Calculated properties

YBi15O24 (Pm) was studied in r2SCAN shifted to the HSE06 gap, where its refractive index at 589 nm (at 9° from a) equals 2.44, its refractive index at 589 nm (along b) equals 2.47 and its refractive index at 589 nm (nearly perpendicular to the ab plane) equals 2.47.
Within r2SCAN+rVV10, Ba2Ca2Sb2F (I4/mmm) is found to have a mean Bader charge (Ba) of 1.10 e, a mean Bader charge (Ca) of 1.41 e, a mean Bader charge (Sb) of -2.06 e and a mean Bader charge (F) of -0.91 e.
the cesium indium aluminum bromide CsInAl2Br8 (R-3) was studied in r2SCAN with spin–orbit coupling, where its valence spin splitting equals 0.00 meV, its valence spin splitting coefficient α equals 0.00 eV Å, its conduction spin splitting equals 0.00 meV and its conduction spin splitting coefficient α equals 0.00 eV Å.
Within r2SCAN+U, CuMg6ZnO8 (P4/mmm) is found to have a states at the Fermi level per eV per atom of its element (Cu 3d) of 0.39, a states at the Fermi level per eV per atom of its element (Zn 3d) of 0.002 and a states at the Fermi level per eV per atom of its element (O 2p) of 0.028.
Within r²SCAN, MgIn2GeO6 (R3) is found to have a calculated band gap of 2.77 eV.
InNb3S6 (P63/mcm) was studied in r²SCAN, where its volume equals 20.0 Å³/atom.
the silver nickel vanadium sulfide Ag2NiVS4 (P-42m) was studied in r2SCAN shifted to the HSE06 gap, where its calculated onset above band gap equals 0.02 eV, its onset of direct absorption at 10 per μm equals 1.84 eV, its direct absorption at 589 nm equals 10 per μm and its efficiency of an ideal solar cell 0.5 μm thick by direct absorption equals 28.4 %.
the titanium tantalum boride Ti2Ta3B6 (Cmmm) was studied in r²SCAN, where its interband ε2 (3 eV) equals 16 and its interband ε2 (5 eV) equals 11.
Zn6Ga5 intermetallic (C2/m) was studied in r²SCAN, where its plasma frequency equals 7.18 eV, its rms Fermi velocity equals 10.6 ×10⁵ m/s, its resistivity times mean free path equals 10.9 ×10⁻¹⁶ Ω m², its lowest plasma frequency equals 6.25 eV, its highest plasma frequency equals 8.36 eV and its resistivity times mean free path along best axis equals 8.61 ×10⁻¹⁶ Ω m².
Within r²SCAN, Ni5GeP2 (Immm) is found to have a formation energy of -0.39 eV/atom.
Cu3(SeO3)2Cl2 (P-1) was studied in r²SCAN, where its bulk modulus equals 38 GPa.
Within r2SCAN+rVV10, KRuHCl6 (P-1) is found to have an electron mass (at 8° from [101]) of 2.6 m_e and an electron mass (at 10° from the normal to the ac plane) of 12 m_e.